DFT results

crystal  symmetry  method  permittivity at 633 nm (ε1)  permittivity at 633 nm (ε2)
La2PtGe2  C2/m  r²SCAN  5.5  17
Sn2Mg2Y  No. 123  r²SCAN  -2.7  22
TaTiCAs  No. 164  r²SCAN  2.1  19
MgNi4Rh  F-43m  r²SCAN  -4.6  22
Sn3Pd4Ca2As  No. 115  r²SCAN  -9.6  9.5
SnAg2AsTe4  No. 10  r²SCAN+rVV10  -2.8  44
Cu7Mg2Ca3  No. 166  r²SCAN  -12  6.7
PdRh2Y2  No. 127  r²SCAN  1.6  29
GaZrRu2  No. 123  r²SCAN  14  13
ScTa2S6  C2/m  r²SCAN+rVV10  12  6.6
In5Y2Ge  No. 47  r²SCAN  -15  27
In2Zn17  No. 166  r²SCAN  -42  26